| formula | system | method | remark | Gibbs energy of the product complex relative to the separated reactants (25 °C) [kJ/mol] |
|---|---|---|---|---|
| aqueous reaction Si(NH$_{2}$)$_{3}$-NHSiH$_{3}$ + H$_{3}$PO$_{4}$ + H$_{3}$O⁺ (Si–N cleavage, silicon nitride cluster model) | 3 additional explicit water molecules, 1 M preassociated etchant, associative pathway | PBE0-D3(BJ)/SMD//B3LYP-D4 | this method missed its lab check | -135.4 |
| the aqueous cleavage of the Si-P bond of SiH2(OH)-PH2 (a cluster model of phosphorus-doped silicon) by F⁻ | 3 further explicit waters, etchant at 1 mol/L, associative path | ωB97M-V/C-PCM//B3LYP-D4 | this method missed its lab check | -46.3 |
| Si–Si bond scission by HF$_{2}$⁻ in water for the silicon model cluster SiH(SiH$_{3}$)(OH)–SiH$_{3}$ | 3 additional explicit H₂O, etchant at 1 mol L⁻¹, associative reaction path | r2SCAN-D4/SMD//B3LYP-D4 | this method missed its lab check | -93.2 |
| the aqueous cleavage of the Ge-N bond of Ge(OH)3-NH2 (a cluster model of the oxidised surface of a nitride of Ge) by HF2⁻ | 3 further explicit waters, etchant at 1 mol/L, associative path | r2SCAN-D4/SMD//B3LYP-D4 | this method missed its lab check | -33.2 |
| the aqueous cleavage of the In-O bond of [In(OH)3-OSi(OH)3]⁻ (a cluster model of a silicate of In) by HF | 3 further explicit waters, etchant at 1 mol/L, a path on which the metal first binds the new group | r2SCAN-D4/SMD//B3LYP-D4 | this method missed its lab check; includes the metal's uptake of water; the metal may hold too few waters; forms with a further bridge, which can be much lower, were left out | -19.6 |
| the aqueous cleavage of the Ge-H bond of Ge(GeH3)(OH)2-H (a cluster model of germanium) by F⁻ | 3 further explicit waters, etchant at 1 mol/L, associative path | ωB97M-V/SMD//B3LYP-D4 | this method missed its lab check | 8.8 |
| aqueous cleavage of the Si-N bond of Si(NH2)2F-NHSiH3 (a cluster model of silicon nitride) by H2O2 (keeping its O-O bond) | 3 additional explicit H₂O, etchant at 1 mol L⁻¹, associative reaction path | r2SCAN-D4/SMD//B3LYP-D4 | this method missed its lab check | -42.4 |
| scission by aqueous HF$_{2}$⁻ of the Ti–N bond in a Ti(OH)$_{3}$-NH$_{2}$ cluster modeling the oxidized surface of titanium nitride | microsolvated by 3 extra waters, 1 mol/L etchant, metal binds the entering ligand first | LC-ωPBE-D3(BJ)/SMD//B3LYP-D4 | this method missed its lab check; includes the metal's uptake of water; the metal may hold too few waters | -43.4 |
| aqueous Si–O scission in a Si(OSiH$_{3}$)$_{2}$(OH)-OSiH$_{3}$ cluster used to model SiO$_{2}$ (H2O as the attacking species, H$_{2}$PO$_{4}$⁻ as the assisting anion) | 3 additional explicit H₂O, etchant at 1 mol L⁻¹, associative reaction path | PBE0-D3(BJ)/SMD//B3LYP-D4 | this method missed its lab check | 20.5 |
| F⁻-assisted hydrolysis of the Si–N bond in the silicon nitride cluster model SiF$_{3}$-NHSiH$_{3}$ in aqueous solution | 3 additional explicit H₂O, etchant at 1 mol L⁻¹, associative reaction path | ωB97M-V/SMD//B3LYP-D4 | this method missed its lab check | -37.0 |
| aqueous Ti(OH)$_{2}$F-OTi(OH)$_{3}$ + HF reaction (Ti–O cleavage, TiO$_{2}$ cluster model) | microsolvated by 3 extra waters, 1 mol/L etchant, metal binds the entering ligand first | ωB97M-V/C-PCM//B3LYP-D4 | this method missed its lab check; includes the metal's uptake of water; the metal may hold too few waters; forms with a further bridge, which can be much lower, were left out | -8.2 |
| the aqueous cleavage of the Si-N bond of Si(NH2)3-NHSiH3 (a cluster model of silicon nitride) by HF2⁻ with NH4⁺ | 3 further explicit waters, etchant at 1 mol/L, its parts already together, associative path | PBE0-D3(BJ)/SMD//B3LYP-D4 | this method missed its lab check | -57.1 |
| the aqueous cleavage of the Si-O bond of Si(OH)3-OSiH3 (a cluster model of SiO2) by HF2⁻ | 2 further explicit waters, etchant at 1 mol/L, associative path | PBE0-D3(BJ)/SMD//B3LYP-D4 | this method missed its lab check | 1.6 |
| H$_{3}$O⁺-assisted cleavage of the Si–O bond by HF in water for the Si(OH)$_{3}$-OSiH$_{3}$ cluster model of SiO$_{2}$ | 3 additional explicit water molecules, 1 M preassociated etchant, associative pathway | r2SCAN-D4/SMD//B3LYP-D4 | this method missed its lab check | 12.6 |
| the aqueous cleavage of the Si-Si bond of Si(OH)3-SiH3 (a cluster model of silicon) by water (helped by NH3) | 3 further explicit waters, etchant at 1 mol/L, associative path | ωB97M-V/SMD//B3LYP-D4 | this method missed its lab check | -93.0 |
| Si-N bond breaking by acid hydrolysis (H$_{3}$O⁺, aqueous) in the Si(NH$_{2}$)$_{3}$-N(CH$_{3}$)$_{2}$ cluster model of SiCN | 3 additional explicit H₂O, etchant at 1 mol L⁻¹, associative reaction path | LC-ωPBE-D3(BJ)/SMD//B3LYP-D4 | this method missed its lab check | -152.6 |
| breaking of the In-O bond by HF(aq) in indium silicate modeled as the cluster In(OH)$_{2}$(H$_{2}$O)-OSi(OH)$_{3}$ | microsolvated by 3 extra waters, 1 mol/L etchant, metal binds the entering ligand first | LC-ωPBE-D3(BJ)/SMD//B3LYP-D4 | this method missed its lab check; includes the metal's uptake of water; the metal may hold too few waters; forms with a further bridge, which can be much lower, were left out | -32.6 |
| the aqueous cleavage of the Si-Cl bond of SiCl2(OH)-Cl by water (helped by HF) | 3 further explicit waters, etchant at 1 mol/L, associative path | ωB97M-V/SMD//B3LYP-D4 | this method missed its lab check | -15.0 |
| OH⁻-induced cleavage in water of the Si-Si bond in the SiF-Si dimer of a silicon cluster model (a nine-atom Si(100) cage plus H caps) | 3 additional explicit H₂O, etchant at 1 mol L⁻¹, associative reaction path | PBE0-D3(BJ)/SMD//B3LYP-D4 | this method missed its lab check | -89.0 |
| aqueous cleavage of the Si-Si bond of Si(OSiH3)3-SiH3 (a cluster model of silicon under its native oxide) by HF | 3 additional explicit H₂O, etchant at 1 mol L⁻¹, associative reaction path | ωB97M-V/SMD//B3LYP-D4 | this method missed its lab check | -97.0 |
| In-N bond breaking by HF$_{2}$⁻(aq) in InN modeled as an In(OH)F(H$_{2}$O)-NHIn(OH)$_{2}$(H$_{2}$O) cluster | microsolvated by 3 extra waters, 1 mol/L etchant, metal binds the entering ligand first | r2SCAN-D4/SMD//B3LYP-D4 | this method missed its lab check; includes the metal's uptake of water; the metal may hold too few waters; forms with a further bridge, which can be much lower, were left out | -68.1 |
| aqueous cleavage of the Hf-O bond of Hf(OH)3-OTi(OH)3 (a cluster model of doped or mixed HfO2) by H3PO4 | microsolvated by 3 extra waters, 1 mol/L etchant, metal binds the entering ligand first | r2SCAN-D4/SMD//B3LYP-D4 | this method missed its lab check; includes the metal's uptake of water; the metal may hold too few waters; forms with a further bridge, which can be much lower, were left out | -73.6 |
| Si-N bond breaking by HF$_{2}$⁻(aq) in SiCN modeled as a Si(NH$_{2}$)$_{3}$-N(CH$_{3}$)SiH$_{3}$ cluster | 3 additional explicit H₂O, etchant at 1 mol L⁻¹, associative reaction path | ωB97M-V/C-PCM//B3LYP-D4 | this method missed its lab check | -5.6 |
| aqueous cleavage of the Si-As bond of SiH2(OH)-AsH2 (a cluster model of arsenic-doped silicon) by F⁻ | 3 additional explicit H₂O, etchant at 1 mol L⁻¹, associative reaction path | DLPNO-CCSD(T)/CBS//B3LYP-D4 plus ωB97M-V/SMD solvation | this method missed its lab check | -43.6 |
| Si-Si cleavage by OH⁻(aq) in SiGe modeled as the Si(GeH$_{3}$)$_{2}$(OH)-SiH$_{3}$ cluster | 3 additional explicit H₂O, etchant at 1 mol L⁻¹, associative reaction path | PBE0-D3(BJ)/SMD//B3LYP-D4 | this method missed its lab check | -76.7 |
| Si–N bond rupture upon H$_{3}$PO$_{4}$ attack on the silicon nitride model compound Si(NHSiH$_{3}$)$_{3}$-NH$_{2}$ in aqueous media | 3 additional explicit H₂O, etchant at 1 mol L⁻¹, associative reaction path | ωB97M-V/C-PCM//B3LYP-D4 | this method missed its lab check | -71.7 |
| Si-Ge bond breaking by OH⁻(aq) in SiGe modeled as a SiH(SiH$_{3}$)$_{2}$-GeH$_{3}$ cluster | 3 additional explicit H₂O, etchant at 1 mol L⁻¹, associative reaction path | PBE0-D3(BJ)/SMD//B3LYP-D4 | this method missed its lab check | -32.6 |
| the aqueous cleavage of the Si-O bond of SiF3-OSi(OH)3 (a cluster model of SiO2) by water (helped by H3PO4) | 3 further explicit waters, etchant at 1 mol/L, associative path | ωB97M-V/C-PCM//B3LYP-D4 | this method missed its lab check | 22.0 |
| aqueous reaction GeH$_{3}$-OH + H$_{3}$PO$_{4}$ (Ge-O bond cleavage) | 3 additional explicit H₂O, etchant at 1 mol L⁻¹, associative reaction path | LC-ωPBE-D3(BJ)/SMD//B3LYP-D4 | this method missed its lab check; a structure keeps a stray imaginary mode | -3.1 |
| aqueous cleavage of the B-O bond of B(OH)2-OSi(OH)3 (a cluster model of borosilicate glass) by water (helped by F⁻) | 3 additional explicit H₂O, etchant at 1 mol L⁻¹, associative reaction path | PBE0-D3(BJ)/SMD//B3LYP-D4 | this method missed its lab check | -3.7 |
| the aqueous cleavage of the Si-N bond of Si(NH2)3-NHSi(NH2)3 (a cluster model of silicon nitride) by F⁻ | 3 further explicit waters, etchant at 1 mol/L, associative path | LC-ωPBE-D3(BJ)/SMD//B3LYP-D4 | this method missed its lab check | 54.8 |
| Ti–N bond cleavage in Ti(OH)$_{3}$-NH$_{2}$ (a cluster model of an oxidized titanium nitride surface) by HCl in aqueous solution | route starting with metal binding of the new group, in 1 M pre-associated etchant with 3 extra explicit solvent waters | LC-ωPBE-D3(BJ)/SMD//B3LYP-D4 | this method missed its lab check; includes the metal's uptake of water; the metal may hold too few waters | -44.3 |